Calculated properties

At the r2SCAN+SOC level, In2Al3AsBi4 (R3m) (same cell size and shape as In2Al3AsSb4) shows a theoretical E_gap of 0.00 eV. According to r2SCAN meta-GGA, InSc6N7 (I4/mmm) has an atomic volume of 11.6 Å³ per atom. At the r2SCAN meta-GGA level, Au4HfSc (P4/mmm) shows an atomic volume of 18.3 Å³ per atom. According to DFT (PBEsol), Ir3NiSc4 (I4/mmm) has an atomic volume of 16.0 Å³ per atom. At the r2SCAN meta-GGA level, MgSrS4 (I222) shows a CBM effective mass of 0.52 mₑ. According to SevenNet-l3i5 (machine-learned potential), Ti3TaSi2 (Cmmm) has a lowest q = 0 optical phonon frequency ν_opt (minus sign if imaginary) of 119.6 cm-1. At the GW (G0W0@r2SCAN) level, AlTl2H5 (P4/mmm) shows a theoretical minimum direct energy gap of 2.520 eV. According to rev-vdW-DF2, Cd2HgZnTe4 (Pm) has an atomic volume of 33.8 Å³ per atom. According to SCAN, Hf2CSb (P63/mmc) has a theoretical E_gap of 0.00 eV. According to TM, Mo6AlSi (Pm-3) has an atomic volume of 14.8 Å³ per atom. According to HSE06 hybrid DFT, CdZnGe2Sb4 (I-4) has a theoretical E_gap of 0.24 eV. According to optB88-vdW, Sr7CaP4 (R3m) has a density of states within about 0.4 eV of the Fermi energy of 0.539 states/eV per atom.